Calculated properties

| Formula | Symmetry | Method | Result |
|---|---|---|---|
| BaZnSiO<sub>4</sub> (barium zinc orthosilicate) | P6<sub>3</sub> | hybrid DFT (HSE06) | calculated E<sub>g</sub>^dir 5.51 eV; bandgap calculated with spin–orbit coupling (SOC) 5.46 eV |
| Ni<sub>5</sub>Pt<sub>6</sub>Sn | Immm | DFT (r2SCAN) | net magnetic moment μ 0.48 μB per atom |
| Co<sub>3</sub>Ni | Pmmn | DFT (r2SCAN) | colour parameter L* 87; CIELAB a* -1; b* value 2; metric chroma C*<sub>ab</sub> 2 |
| ScZr<sub>2</sub>Cu<sub>2</sub> | P4/mbm | DFT (r2SCAN) | mean Sc Bader volume 14.0 Å³; mean Zr Bader volume 18.0 Å³; mean Cu Bader volume 21.7 Å³ |